{"formula": "180° ferroelectric domain wall lying in the (21-30) plane of wurtzite MgTe", "case": "IDB* with kinks 2.5 u.c. apart, migration step = shift of the existing kinks, -3% biaxial strain ⊥ c", "xc": "r2SCAN+rVV10", "mean Mg bond length in the bulk-like region of a domain [Å]": 2.759, "mean Mg bond length at the domain wall [Å]": 2.753, "average bond distance around Mg in the transition state of domain-wall migration [Å]": 2.747}